{"formula": "rhombohedral GeSb6S10", "sg": "R-3m, rhombohedral", "case": "at 0.5 gigapascals", "xc": "B1WC", "computed band gap Eg [eV]": 0.87}
{"formula": "CdHg3S3Se", "sg": "R3m", "xc": "WC", "computed band gap Eg [eV]": 0.00}
{"formula": "monoclinic Au3Ni4", "sg": "C2/m, monoclinic", "case": "spin-polarized, FM", "xc": "DFT-r2SCAN", "computed band gap Eg [eV]": 0.00}
{"formula": "GeSi10C5", "sg": "P3m1", "case": "at 12 GPa", "xc": "DFT-HSE06", "computed band gap Eg [eV]": 0.00}